tetragonal BGaLi2S4 (space group No. 82) / PBEsol+D3(BJ) / enthalpy of formation -1.03 eV/atom
Ti2WNi (space group P4/mmm) / PET-OMat-S (machine-learned potential) / average volume per atom 14.9 Å³ per atom